Simulation summary

We ran DFT-PBEsol on tetragonal Cs₄O₄Pt (space group I4/m, No. 87) and found that its N(E) within ~0.2 eV of EF is 1.083 states/eV per atom, its arithmetic mean of the Voigt and Reuss shear moduli is 7.65 GPa, its aggregate Young's modulus Y (VRH) is 20.68 GPa, its elastic constant C11 is 38.95 GPa, its elastic constant C12 is 13.29 GPa and its elastic constant C13 is 15.61 GPa.